Simulation summary

compound, space group, theory, net magnetization [μB/atom]
caesium thiocyanate (CsSCN), "Pnma, No. 62", DFT-r2SCAN, 0.00
ScHfP2, "R-3m, No. 166", DFT-r2SCAN, 0.00
PdPtSeBr2, "Cm, No. 8", r2SCAN+rVV10, 0.00
Ca2HfTaN4, "R-3m, No. 166", DFT-r2SCAN, 0.00
LiRuGa2, "Fm-3m, No. 225", DFT-r2SCAN, 0.00
PbZr(AsO4)2, C2/m, DFT-r2SCAN, 0.00
Nb3TcCo2, "Fmm2, No. 42", DFT-r2SCAN, 0.00
Tc3B4C, "P63/mmc, No. 194", DFT-r2SCAN, 0.00
WReFe, P3m1, DFT-r2SCAN, 0.98
NaGa2, "Imma, No. 74", DFT-PBEsol, 0.00
ScBeB4, "Cmmm, No. 65", DFT-r2SCAN, 0.00
PtGeSe, "P213, No. 198", r2SCAN+rVV10, 0.00
Sr3Sn2O3Te3, "R3m, No. 160", DFT-r2SCAN, 0.00
Ta4NiGe, "I422, No. 97", DFT-r2SCAN, 0.00
ScOBr, Pmmn, DFT-r2SCAN, 0.00
Tl4BaS3, I4/mcm, DFT-r2SCAN, 0.00